First-principles data

| crystal | space group | system | method | remark | result |
|---|---|---|---|---|---|
| Mg₃AgCu₂ | No. 123 | - | hybrid DFT (HSE06) | - | density of states within about 0.2 eV of the Fermi level 0.260 states/eV per atom |
| Au₂Pd₃Sn₂ (100) | No. 12 | 9.0 Å film | hybrid DFT (HSE06) | - | density of states within about 0.2 eV of the Fermi level 0.352 states/eV per atom |
| V₂In (110) | No. 139 | 8.9 Å film | hybrid DFT (HSE06) | - | density of states within about 0.2 eV of the Fermi level 0.612 states/eV per atom |
| BaAg5Ga2 | Immm | - | r2SCAN+D4 | - | density of states within about 0.2 eV of the Fermi level 0.418 states/eV per atom |
| Mg₆Pt₂Ag | No. 164 | - | OFR2 | - | density of states within about 0.2 eV of the Fermi level 0.355 states/eV per atom |
| YNi2Zn4 | I4/mmm | - | HISS | - | density of states within about 0.2 eV of the Fermi level 0.352 states/eV per atom |
| Co2NiCu | P3m1 | (11-20) surface, 6.2 Å film | DFT (r2SCAN) | - | density of states within about 0.2 eV of the Fermi level 0.767 states/eV per atom; spin polarisation near the Fermi level -60.70 %; largest spin moment on one atom 2.134 μB |
| La₃Cu₂ (101) | No. 139 | 10.7 Å film | DFT (r2SCAN) | - | density of states within about 0.2 eV of the Fermi level 0.965 states/eV per atom |
| La₄YGa₅ | No. 123 | - | hybrid DFT (HSE06) | - | density of states within about 0.2 eV of the Fermi level 0.354 states/eV per atom |
| Ta₂Nb | No. 139 | - | r2SCAN+SOC | - | density of states within about 0.2 eV of the Fermi level 1.360 states/eV per atom; mean Fermi velocity 4.784 10⁵ m/s |
| Ag₈Al (001) | No. 139 | 4.1 Å film | DFT-PBEsol | doubtful: the k-mesh, or the interpolation on it, may be too coarse | density of states within about 0.2 eV of the Fermi level 0.289 states/eV per atom |
| Sc₅Co₄Ga (110) | No. 123 | 6.6 Å film | DFT-PBEsol | - | density of states within about 0.2 eV of the Fermi level 0.885 states/eV per atom; largest spin moment on one atom 0.000 μB |
| MgNi₆In₅ (100) | No. 12 | 13.1 Å film | r2SCAN+rVV10 | - | density of states within about 0.2 eV of the Fermi level 0.585 states/eV per atom |
| Au₃InAl | No. 11 | - | DFT-PBEsol | - | density of states within about 0.2 eV of the Fermi level 0.274 states/eV per atom |
| YSc₄ (110) | No. 139 | 4.7 Å film | DFT (r2SCAN) | - | density of states within about 0.2 eV of the Fermi level 2.979 states/eV per atom |
| Mn₄FeNi₅ (101) | No. 123 | 10.7 Å film | DFT-PBEsol | - | density of states within about 0.2 eV of the Fermi level 0.731 states/eV per atom; largest spin moment on one atom 3.878 μB |
| CuSn₂ (110) | No. 225 | 11.3 Å film | DFT (r2SCAN) | doubtful | density of states within about 0.2 eV of the Fermi level 0.478 states/eV per atom |
| V₃AgS₆ (11-20) | No. 148 | 5.5 Å film | DFT-PBEsol | doubtful: the cells may differ in a second way, such as a distortion that only some of them made, so their differences needn't come from the stated change | density of states within about 0.2 eV of the Fermi level 0.519 states/eV per atom |
| La₃AuAg₃ (010) | No. 44 | 9.4 Å film | DFT-PBEsol | - | density of states within about 0.2 eV of the Fermi level 1.102 states/eV per atom |
| ZrNbCAs | P-3m1 | - | BEEF-vdW | - | density of states within about 0.2 eV of the Fermi level 0.197 states/eV per atom |
| Zr₈Sn | No. 139 | - | DFT (LDA) | - | density of states within about 0.2 eV of the Fermi level 1.036 states/eV per atom |
| PdAu₃Cu₂In₃ | No. 189 | - | r2SCAN+SOC | - | density of states within about 0.2 eV of the Fermi level 0.337 states/eV per atom |
| La2Rh2Zn | C2/c | - | optB88-vdW | - | density of states within about 0.2 eV of the Fermi level 0.593 states/eV per atom |
| Ni₃P | No. 63 | - | OFR2 | - | density of states within about 0.2 eV of the Fermi level 0.437 states/eV per atom |
| Mg₄PtSi₂ (11-20) | No. 166 | 11.0 Å film | HISS | - | density of states within about 0.2 eV of the Fermi level 0.360 states/eV per atom |
| CoCu₂Al (11-20) | No. 160 | 5.2 Å film | DFT-PBEsol | - | density of states within about 0.2 eV of the Fermi level 0.826 states/eV per atom; spin polarisation near the Fermi level -36.91 %; largest spin moment on one atom 1.502 μB |
| Ta4Nb2C5 | C2/m | (110) surface, 4.5 Å film | r2SCAN+SOC | - | density of states within about 0.2 eV of the Fermi level 0.659 states/eV per atom |
| BaRuP | No. 129 | - | r2SCAN+rVV10 | - | density of states within about 0.2 eV of the Fermi level 0.568 states/eV per atom |
| Ca₂MgRh₃ | - | slab model of the (10-10) surface, about 10 Å thick (on the ordered crystal's own axes), with Ba for the outermost Ca | HISS | - | density of states within about 0.2 eV of the Fermi level 0.469 states/eV per atom |
| YScAgCu (110) | No. 99 | 9.5 Å film | DFT (r2SCAN) | - | density of states within about 0.2 eV of the Fermi level 0.819 states/eV per atom |
| Au4AgSn | - | (010) film, about 13 Å thick (on the ordered crystal's own axes) | DFT (r2SCAN) | doubtful | density of states within about 0.2 eV of the Fermi level 0.245 states/eV per atom |
| VPt₄ (110) | No. 87 | 8.7 Å film | hybrid DFT (HSE06) | - | density of states within about 0.2 eV of the Fermi level 0.763 states/eV per atom |